| compound | system | method | remark | WF [eV] |
|---|---|---|---|---|
| TaNi3 | (0001) film, about 13 Å thick, with Co for the outermost Ni | r2SCAN | doubtful | 5.15 |